Computed values

Q: What does scalar-relativistic CCSD(T) give for the Y + Nb system (two neutral atoms in free space) (pair energy minus the sum of the isolated-atom energies, lowest state found) (remark: not checked against measurements)?
A: The pair potential V(r) at r = 1.5 Å is 18.86 eV, the pair potential V(r) at r = 1.6 Å is 10.57 eV and the pair potential V(r) at r = 2 Å is -0.912 eV.

Q: What does transition-state theory on RPBE with PBEsol's prefactor give for a single Cu adatom on one layer of pseudomorphic Ag on Pt(111) (remark: not checked against measurements; the added element's arrangement is assumed; only a scale, as the barrier is under 3 kT)?
A: The hopping rate per path in the easiest direction at 25 °C is 2.1e+11 s⁻¹, the hopping rate per path in the easiest direction at 100 °C is 3.3e+11 s⁻¹, the hopping rate per path in the easiest direction at 250 °C is 5.5e+11 s⁻¹ and the hopping rate per path in the easiest direction at 400 °C is 7.4e+11 s⁻¹.

Q: What does HSE06 hybrid DFT give for the F_{C}–V_{Si} complex in 4H-SiC (C at the h site, Si at the k site, total moment 0 μB for q = -1 and 1 μB for q = -2, metastable geometry for q = -2) (remark: such energies were too low in their lab check)?
A: The vertical photoionization energy for electron emission from charge state -2 is 1.07 eV and the Eem for hole capture at q = -2 (vertical, if radiative) is 2.07 eV.

Task: estimate the HSE06 (partly with r2SCAN force constants) + T-matrix and Boltzmann transport result for Cr on Mg's site in MgO [Fm-3m] (charge +1, 3 unpaired electrons, no free-carrier scattering) (remark: the same calculation in r2SCAN missed its lab check on dopants that give free carriers; the defect's scattering is probably a little low; leaves out scattering by the defect's spin or reorientation).
Answer: threshold defect concentration (10% decrease in lattice thermal conductivity κ_lat, 300 K) 1.1e+20 per cm³

Q: What does rev-vdW-DF2 give for splitting of chemisorbed SiI3CH3 into adsorbed SiI2CH3 and an iodine adatom on Si-terminated NbSi2(10-12) (remark: this method missed its lab check; an adsorbed state has a lower form, perhaps behind a barrier)?
A: The reaction barrier measured from the adsorbed reactant is 0.20 eV.

Task: estimate the rev-vdW-DF2 result for the splitting of surface-bound SiH3Cl into adsorbed SiH2Cl and one hydrogen adatom on the silicon-terminated (112) face of tetragonal MoSi2 precovered with 12.1 oxygen atoms per square nanometer (in-plane cell area 1.24 nm²) (remark: this method missed its lab check on clean surfaces' barriers; the layer has a lower arrangement that the search missed; the surface itself rearranges; may include a further rebuilding of the surface; it binds differently on the clean surface).
Answer: ΔΔE_TS (covered − clean, each vs. gas phase) 0.87 eV

Task: estimate the PBE0-D4//rev-vdW-DF2 result for the sublimation 1/2 In2(dmae)2(Me)4(s) → InC6H16NO(g) (molecular crystal, space group Pccn, 4 formula units per primitive cell) (remark: the same calculation in rev-vdW-DF2 missed its lab check on differences between like compounds).
Answer: static sublimation energy without vibrational contributions 128.5 kJ/mol and approximate solid-to-gas enthalpy change at 298 K (static energy change − 2RT) 123.5 kJ/mol

Q: What does ωB97M-V//r2SCAN+rVV10 give for the reaction Al* + F* + Hhfac(g) → Al(hfac)* + HF(g) at a top Al atom (originally bonded to 5 F) on a-AlF3 (surface area of 1.39 nm² per cell) (remark: not checked against measurements; one site of one small amorphous model)?
A: The ΔE_rxn for the ligand-uptake step is -0.45 eV.

Task: estimate the ωB97X-D3(BJ) result for gaseous Zn(O2CH)2 (name: bis(formato)zinc).
Answer: distance between the central Zn atom and a coordinating O atom 2.037 Å, narrowest O–Zn–O angle 65 ° and max. bond angle O-Zn-O 135 °

Q: What does r2SCAN meta-GGA give for Cl at the Σ7 (321)[-111] symmetric tilt grain boundary in bcc Mo (most stable site, one solute atom per 0.93 nm²)?
A: The nearest Mo neighbour distance from the Cl solute is 2.29 Å, the Bader partial charge of the Cl impurity atom is -0.95 e and the Voronoi atomic volume of segregated Cl is 14.2 Å3.

Q: What does r2SCAN on HSE06 geometries give for the point defect N_{i} in ordered Hf0.5Zr0.5O2 [Pc, monoclinic] (polar orthorhombic phase, Hf and Zr in alternate (001) planes, charge 0, spin 1/2, about C1 symmetry, nucleus: O with 2 Zr at 2.10 to 2.37 Å and 2 Hf at 2.13 to 2.21 Å, 2.64 Å from the atom with the most spin)?
A: The ¹⁷O NQCC is -1.07 MHz and the N↑ − N↓ in the atom's Voronoi cell is 0.018 electrons.

Task: estimate the B3LYP-D4/C-PCM with no outer waters result for aqueous [TiCl3(OH)(H2O)2] (distorted octahedral, singlet).
Answer: O-H bond distance (most positive H) 0.972 Å, zero-point vibrational energy 171.1 kJ/mol and Ti coordination number 6

Task: estimate the r2SCAN on r2SCAN+rVV10 geometries result for a Cl atom (bonded to Mo) of intact adsorbed MoCl5 on pristine TiN(100) (at a coverage of 0.86/nm²) (remark: may be in another magnetic state; a charge-transfer final state, so the main line may lie higher).
Answer: Bader charge on core-ionised Cl, counting the hole's positive charge 0.02 e and gain in QTAIM electron population of the adsorbate due to the core hole (exaggerates the charge transfer) 0.77

Q: What does r2SCAN with HSE06 band edges give for N on O's site in YAG (Y3Al5O12) [Ia-3d] (remark: a further charge may be stable; a charge may not be stable; the carriers may be the host's own; this method missed its lab check)?
A: The highest thermodynamically stable charge state is 5 e.

Q: What does HSE06 on r2SCAN geometries give for an O atom (bonded to 1 In, 1 Ga and 1 Zn; 2.46 Å from the defect) at an O vacancy (charge +2; the missing O was bonded to 1 In, 1 Ga and 1 Zn; nearest metals Zn at 1.7 Å, In at 2.1 Å, Ga at 2.9 Å, Zn at 3.2 Å and Zn at 3.5 Å) in melt-quenched amorphous InGaZnO4 (quench rate 270 K/ps) (remark: such values missed their lab check; a learned potential made the glass; includes a lasting rearrangement of the glass)?
A: The oxygen-17 quadrupolar coupling C_Q is 5.82 MHz.

Task: estimate the r2SCAN+rVV10 result for the reaction [C4H7O2]* + Mo(CO)6 → [C4H7O2]Mo(CO)5* + CO at a full inhibitor layer of butanoic acid (bound by nPrCOOH + OH* → C4H7O2* + H2O; 4.5 per nm²) on amorphous Al2O3 with 7.2 OH per nm² (1.11 nm² cell) (remark: one patch of a glass that a learned potential made; the slab has a lower form).
Answer: Bader net atomic charge of the reacting O at the saddle point -1.25 e, Bader net atomic charge of the reacting Mo at the saddle point 1.46 e and Bader net atomic charge of the reacting C at the saddle point 1.15 e